{"formula": "Ba3AgTa2O9", "sg": "C2/m", "xc": "DFT-r2SCAN", "mean spins with what they induce (Ag) [μB]": 1}
{"formula": "monoclinic Br8Mn2Pt", "sg": "C2/m", "xc": "r²SCAN+U+rVV10", "mean spins with what they induce (Mn) [μB]": 5}
{"formula": "orthorhombic CFeHf3", "sg": "Cmcm", "xc": "DFT-r2SCAN", "mean spins with what they induce (Fe) [μB]": 1.89}
{"formula": "monoclinic F6Hg3MoTe2", "sg": "C2/m", "xc": "r²SCAN+U+rVV10", "mean spins with what they induce (Mo) [μB]": 2}